DFT results

## RuCo3Si8 (ruthenium cobalt silicide) (C2/m, no. 12)
DFT-PBEsol results
minimum first-shell distance around Co: 2.280 Å
longest Co–X distance (X = first-shell neighbor): 2.331 Å

## Co2CuAl2 (R-3m)
DFT-PBE results
remark: doubtful
minimum first-shell distance around Co: 2.459 Å

## Fe-Co-Ni compound Fe5Co2Ni3 (P2/m, no. 10)
DFT-PBEsol results
minimum first-shell distance around Co: 2.467 Å
longest Co–X distance (X = first-shell neighbor): 2.502 Å

## PdPtCo2O4 (C2/m)
DFT-PBEsol results
minimum first-shell distance around Co: 1.881 Å
longest Co–X distance (X = first-shell neighbor): 1.890 Å

## Fe-Co-Ni compound Fe7Co6Ni (P2/m, no. 10)
DFT-PBE results
minimum first-shell distance around Co: 2.456 Å
longest Co–X distance (X = first-shell neighbor): 2.473 Å

## Co-Ni-Cu compound CoNiCu (C2, no. 5)
DFT-PBEsol results
minimum first-shell distance around Co: 2.425 Å
longest Co–X distance (X = first-shell neighbor): 2.513 Å

## CoPdTe4 (cobalt palladium telluride) (P2/m, no. 10)
DFT (LDA) results
minimum first-shell distance around Co: 2.498 Å
longest Co–X distance (X = first-shell neighbor): 2.524 Å

## RuCo2NiSi8 (ruthenium cobalt nickel silicide) (P2/m, no. 10)
DFT-PBE results
minimum first-shell distance around Co: 2.287 Å
longest Co–X distance (X = first-shell neighbor): 2.353 Å

## CoNiGeSi (P2_1, no. 4)
DFT-PBE results
minimum first-shell distance around Co: 2.312 Å
longest Co–X distance (X = first-shell neighbor): 2.885 Å

## Co-Au-Cu-Sn compound CoAu2CuSn4 (P2/m, no. 10)
DFT-r2SCAN results
minimum first-shell distance around Co: 2.607 Å
longest Co–X distance (X = first-shell neighbor): 2.652 Å

## monoclinic CoSb2 (P21/c)
DFT-PBEsol results
minimum first-shell distance around Co: 2.478 Å
longest Co–X distance (X = first-shell neighbor): 2.570 Å

## CoNi3Si4 (cobalt nickel silicide) (Pm, no. 6)
DFT-PBE results
minimum first-shell distance around Co: 2.265 Å
longest Co–X distance (X = first-shell neighbor): 2.360 Å

## Co4B3 (cobalt boride) (C2/c, no. 15)
DFT-PBEsol results
minimum first-shell distance around Co: 1.979 Å
longest Co–X distance (X = first-shell neighbor): 2.223 Å

## Fe3Co2Ni (P2/m)
DFT-PBE results
minimum first-shell distance around Co: 2.436 Å
longest Co–X distance (X = first-shell neighbor): 2.951 Å

## Co3NiSi4 (cobalt nickel silicide) (P2_1, no. 4)
DFT-PBE results
minimum first-shell distance around Co: 2.303 Å
longest Co–X distance (X = first-shell neighbor): 2.773 Å

## CoPdSi2 (cobalt palladium silicide) (P2_1, no. 4)
DFT-PBE results
minimum first-shell distance around Co: 2.364 Å
longest Co–X distance (X = first-shell neighbor): 2.903 Å

## SnPtCo2O4 (tin platinum cobalt oxide) (C2/m, no. 12)
DFT-PBEsol results
minimum first-shell distance around Co: 1.874 Å
longest Co–X distance (X = first-shell neighbor): 1.916 Å

## WMn3Co4P4 (tungsten manganese cobalt phosphide) (Pm, no. 6)
DFT-PBE results
minimum first-shell distance around Co: 2.189 Å
longest Co–X distance (X = first-shell neighbor): 2.733 Å

## Co2NiSn2S2 (C2/m)
DFT-PBE results
minimum first-shell distance around Co: 2.182 Å
longest Co–X distance (X = first-shell neighbor): 2.182 Å

## Co2InSb (P21)
DFT-r2SCAN results
minimum first-shell distance around Co: 2.498 Å
longest Co–X distance (X = first-shell neighbor): 3.281 Å

## CoPtNi2Si4 (P21/m)
DFT-PBE results
minimum first-shell distance around Co: 2.301 Å
longest Co–X distance (X = first-shell neighbor): 2.829 Å

## Fe-Co-Ni compound Fe7Co5Ni2 (P2/m, no. 10)
DFT-PBEsol results
minimum first-shell distance around Co: 2.385 Å
longest Co–X distance (X = first-shell neighbor): 2.862 Å

## CoV2Se4 (cobalt vanadium selenide) (C2/m, no. 12)
DFT-r2SCAN results
minimum first-shell distance around Co: 2.408 Å
longest Co–X distance (X = first-shell neighbor): 2.457 Å

## CoNi3SiGe3 (Pm, no. 6)
DFT-PBEsol results
minimum first-shell distance around Co: 2.302 Å
longest Co–X distance (X = first-shell neighbor): 2.792 Å

## Co-Al compound CoAl (C2/m, no. 12)
DFT-PBE results
minimum first-shell distance around Co: 2.410 Å
longest Co–X distance (X = first-shell neighbor): 3.033 Å